Crystal & System & Method & Remark & C_Q (e²qQ/h) of ¹⁷O [MHz] \\
\hline
a-InGaZnO$_4$ cooled at a rate of 270 × 10¹² K/s & O atom (bonded to 2 In, 1 Ga and 1 Zn; 3.93 Å from the defect) at interstitial H (charge -1; as H on metal; nearest metals Zn at 1.6 Å, In at 1.8 Å, Zn at 3.0 Å, Ga at 3.2 Å and In at 3.3 Å) & HSE06 on r2SCAN geometries & such values missed their lab check; a learned potential made the glass; usually not the lowest form at this charge; includes a lasting rearrangement of the glass; the sign means little, as η is near 1 & 3.19 \\